Q: What does r²SCAN for the defects, against the other code's G0W0 band edges give for Sr3CaO4 [Pm-3m]?
A: The p-type Fermi-level pinning energy relative to the G₀W₀ valence band maximum is 0.86 eV and the n-type pinning energy below the G0W0 conduction band minimum is 0.91 eV.

Q: What does r²SCAN for the defects, against the other code's G0W0 band edges give for orthorhombic calcium zirconium trioxide?
A: The p-type Fermi-level pinning energy relative to the G₀W₀ valence band maximum is 2.17 eV and the n-type pinning energy below the G0W0 conduction band minimum is 0.44 eV.

Task: estimate the r²SCAN+rVV10 for the defects, against the other code's G0W0 band edges result for Ba2CdSe3 [Pnma].
Answer: p-type Fermi-level pinning energy relative to the G₀W₀ valence band maximum 0.40 eV and n-type pinning energy below the G0W0 conduction band minimum 0.08 eV

Q: What does r²SCAN for the defects, against the other code's G0W0 band edges give for barium strontium titanium oxide (Ba3SrTi4O12) [I4mm]?
A: The p-type Fermi-level pinning energy relative to the G₀W₀ valence band maximum is 1.01 eV and the n-type pinning energy below the G0W0 conduction band minimum is -0.83 eV.